First-principles data

formula	symmetry	case	functional	remark	substitution energy E_sub [eV]
MgCd6Te7	#8	Ga-on-Cd substitution (GaCd) (site 3 of 3), on 1 of 12 sublattice sites	MACE-MPA-0 (machine-learned potential)	-	0.79
WV2O6	#136	Sc-on-W substitution (Sc_{W}), on 1 of 4 sublattice sites	r²SCAN	-	-3.51
MgHg2SSe2	#36	In-on-Hg substitution (InHg), on 1 of 12 sublattice sites	r²SCAN	-	-0.38
In3Ga5As8	#42	Sb-on-As substitution (SbAs) (next to 4 Ga), on 1 of 16 sublattice sites	GGA-PBEsol	-	0.45
Sr4Mg3	#65	Cd-on-Mg substitution (CdMg), on 1 of 12 sublattice sites	r²SCAN	-	-0.31
Sr2Au4ZnSi3	#21	Al-on-Si substitution (AlSi) (5-fold site), on 1 of 9 sublattice sites	HSE	-	-0.45
Pd5SnP	#123	In-on-Sn substitution (InSn), on 1 of 4 sublattice sites	HSE	-	-0.34
Ga2Al4N3As3	#156	Si-on-Al substitution (SiAl) (next to 4 As), on 1 of 12 sublattice sites	HSE	doubtful: it includes the strain energy of another functional's geometry	1.11
Ta4AuC2As	#187	Sb-on-As substitution (SbAs), on 1 of 4 sublattice sites	rev-vdW-DF2	doubtful: it includes the strain energy of another functional's geometry	1.63
MgCd5Te6	P2	In substituting for Cd (site 3 of 3), 1 in 10	MACE-MPA-0 (machine-learned potential)	-	0.72
cubic Laves phase GdIr2	-	Hf-on-Gd substitution (HfGd), on 1 of 8 sublattice sites	PET-OMat-S (machine-learned potential)	-	0.36
orthorhombic copper metagermanate	-	Pb-on-Ge substitution (PbGe), on 1 of 8 sublattice sites	r2SCAN+D3(BJ)	not the ground state; doubtful	3.52
Au7CuIn2Sb2	#69	Zn-on-Au substitution (ZnAu) (6-fold site), on 1 of 14 sublattice sites	HSE	doubtful	0.41
A15 triniobium germanide	-	Fe-on-Nb substitution (FeNb), on 1 of 24 sublattice sites	OFR2	doubtful: it includes the strain energy of another functional's geometry	0.37
W3Mo2Ge2Si8	#12	Zn-on-Ge substitution (ZnGe), on 1 of 6 sublattice sites	HSE	doubtful: it includes the strain energy of another functional's geometry	0.64
Y4CS3	I4/mmm	N substituting for S (site 1 of 2), 1 in 12	GGA-PBEsol	-	1.47
Rh3Zn	#139	Hg-on-Zn substitution (HgZn), on 1 of 8 sublattice sites	r2SCAN+SOC	doubtful: it includes the strain energy of another functional's geometry	1.38
LaTaO4	Cmc21	Ce substituting for Ta, 1 in 4	GGA-PBEsol	-	2.43
Sc3As2Te	#194	Br-on-Te substitution (BrTe), on 1 of 8 sublattice sites	r²SCAN	-	0.22
BaAlGe	#194	La-on-Ba substitution (LaBa) (site 1 of 2), on 1 of 16 sublattice sites	GGA-PBEsol	-	-0.31
SiBi4Te7	#164	Pb-on-Bi substitution (PbBi) (site 1 of 2), on 1 of 16 sublattice sites	optB86b-vdW	doubtful: it includes the strain energy of another functional's geometry	0.03
Al5S8	F-43m	P substituting for S (3-fold site), 1 in 32	PET-OMAD-S (machine-learned potential)	-	0.12
delta-Al3Ni2	-	Ru-on-Ni substitution (RuNi), on 1 of 12 sublattice sites	r²SCAN	-	0.54
TaMo4	#139	Nb-on-Mo substitution (NbMo) (8-fold site), on 1 of 20 sublattice sites	PET-OMat-S (machine-learned potential)	-	-0.22